Compound; Symmetry; Case; Functional; Nb solution enthalpy [eV]; Nb solution enthalpy at saturation [eV]; ΔV_rel(Nb) [Å³]
hexagonal Ta2SiC; P63/mmc; isolated Nb solute atom; DFT (r2SCAN); -1.04; 0.13; 0.1